At the SG4 level, Pd2Sn3 [P-3m1] (using the Pd2Ga3 cell parameters) shows a computed VBM–CBM gap of 0.00 eV.